First-principles data

According to DFT (r2SCAN), a Ge dangling bond back-bonded to three Si atoms near the SiO2/relaxed Si0.75Ge0.25(001) interface (0.5 Å into the Si0.75Ge0.25 from interface 2, total charge +1, reaction: Ge-H + H in a bond of the channel → bare Ge + H2) (remark: one path at one site in one model; the reactants have a lower arrangement; the same calculation in HSE06 missed its lab check) has an energy of the initial state relative to the neutral dangling bond alone, H2 in the gas and a hole at the valence edge of Si0.75Ge0.25 of 0.33 eV.